Simulation summary

crystal; system; theory; remark; result
polar orthorhombic (Pca21) ZrO₂ with Sr on 3.12% of the cation sites and compensating vacancies on 1.56% of the O sites; cell and ions relaxed to zero stress, single Zr₃₁SrO₆₃ SQS cell, single-domain state, 1 along the long axis, 3 along P measured from the fluorite phase; LDA; not checked against measurements; "piezoelectric coefficient e33 -1.74 C/m2; piezoelectric coefficient e31 -1.01 C/m2; piezoelectric coefficient e32 -1.81 C/m2; piezoelectric coefficient e15 -0.15 C/m2; piezoelectric coefficient e24 0.71 C/m2"
initially clean Ru(0001) after adsorption of 15.9 N atoms per nm²; reaction N(g) → N(surface), 0.76 nm² supercell; rev-vdW-DF2//r²SCAN+rVV10; "r2SCAN+rVV10 missed its lab check; a rebuilt layer, which a real surface needn't reach"; average reaction energy from zero to this coverage -5.25 eV
a-Al₂O₃; reaction Al-O + NH3 → Al-NH2 + H-O of one molecule with one Al-O bond, for one 1.88 Å Al–O bond chosen for its low-energy transition state, attacked Al coordinated by 5 O, leaving O by 3 Al, Al–O–Al angles 94° and 131° to that bond; transition-state theory on r²SCAN+rVV10; "not checked against measurements; a learned potential made the glass; other bonds change too; may be several orders of magnitude too high; the search is unsure in glasses with a metal; the attacked bond doesn't fully break; no tunnelling or back reaction"; log10 of the number of reactions per bond per second at 25 °C when equilibrated with the gas at 1 bar -5.2
the aqueous cleavage of the Ge-Ge bond of GeF3-GeH3 (a cluster model of germanium) by HF2⁻; 3 further explicit waters, etchant at 1 mol/L, associative path; LC-ωPBE-D3(BJ)/SMD//B3LYP-D4; this method missed its lab check; "ΔG‡ of TS4 measured from the separated reactants at 25 °C (step with 2 H transfers) 137.9 kJ mol⁻¹; ΔG of the product complex vs. separated reactants (25 °C) -3.8 kJ mol⁻¹"
B-substituted wurtzite AlN (8.33% cation-site substitution); (0001) film, 0% biaxial strain, one Al₄₄B₄N₄₈ SQS; r²SCAN+rVV10; -; "volume per cation site 19.91 Å³; c/a 1.603; average internal cell parameter u, in units of c 0.3816; in-plane film stress, averaged over the two in-plane directions (tensile > 0) -0.1 GPa"
a-InGaZnO₄ at a low density of 4.75 g/cm³; "Ga atom (bonded to 4 O; 2.95 Å from the defect) at an O vacancy holding two H (charge 0; as two H on metals; the missing O was bonded to 1 In, 1 Ga and 1 Zn; nearest metals Ga at 2.0 Å, Zn at 2.2 Å, In at 2.2 Å, Ga at 3.0 Å and Zn at 3.7 Å)"; r2SCAN; "such values missed their lab check; a learned potential made the glass"; "NQCC C_Q for Ga-71 -12.3 MHz; quadrupolar asymmetry 0.88"
hydroxylated monoclinic ZrO2(001), with 7.5 bridging OH per nm²; "Mo atom (in ClMoO2; bonded to 2 O and Cl, and to 3 O of the surface) of the adsorbed product of the step O-H* + MoO2Cl2 → O-MoO2Cl* + HCl, coverage 0.93 per nm²"; r²SCAN on r²SCAN+rVV10 geometries; the product may have lower forms; Mo Bader charge (ground state) 2.68 e
Ta(110)-supported Ru6 cluster; no reaction with the surface; r²SCAN+rVV10; this method missed its lab check; energy of the heaped or upright form less the flat-lying form 2.73 eV
isolated system of one neutral neon atom and one neutral zinc atom; ΔE = E_pair − ΣE_atom, lowest electronic state identified; scalar-relativistic Hartree-Fock; not checked against measurements; "interaction energy at a separation of 2.8 Å 0.171 eV; interaction energy at a separation of 3 Å 0.105 eV"
amorphous In-Ga-Zn oxide (In:Ga:Zn = 1:1:4); "O atom (bonded to 1 In and 3 Zn; 2.54 Å from the defect) at interstitial H (charge -1; as H on metal; nearest metals Zn at 1.7 Å, In at 2.0 Å, Zn at 2.4 Å, Zn at 3.1 Å and Ga at 3.3 Å)"; LAK on r²SCAN geometries; "such values missed their lab check; a learned potential made the glass; usually not the lowest form at this charge"; NQCC C_Q for ¹⁷O 2.36 MHz
amorphous In-Ga-Zn-O (In:Ga:Zn = 2:3:1); "Ga atom (bonded to 4 O; 3.26 Å from the defect) at interstitial H (charge +1; as a hydroxyl; nearest metals Ga at 2.6 Å, Zn at 2.6 Å, Ga at 2.6 Å, Ga at 2.9 Å and Ga at 3.3 Å)"; r2SCAN; "not checked against measurements; a learned potential made the glass; without the cell's charged background, about 0.2 eV higher per unit of positive charge; with the core hole its sign may differ"; "initial-state chemical shift of the Ga 1s binding energy from its mean in the defect-free film -0.34 eV; ΔE_B(Ga 1s, initial state) with respect to the same site in the defect-free cell 0.21 eV"
exchange reaction Hf(CH₃O)₄(g) + AlH₃(g) → HfH(CH₃O)₃(g) + AlH₂(CH₃O)(g); -; PW6B95-D3(BJ)//ωB97X-D3(BJ); not checked against measurements; H(TS) − ΣH(isolated starting reactants) at 298 K for step 2 of 2 on the singlet path -89.5 kJ mol⁻¹